First-principles data

Formula; Space group; Functional; Mean distance from the Pb site to its 2 nearest neighbours [Å]
SnPbO₂; Cm, no. 8; rev-vdW-DF2; 2.312
Sn₇PbO₈; Cm, no. 8; rev-vdW-DF2; 2.310